DFT results

WC predicts that CaMg3Se4 (Pm-3m) has a ΔE_mix vs. Fm-3m MgSe and Fm-3m CaSe of 44.49 meV/atom.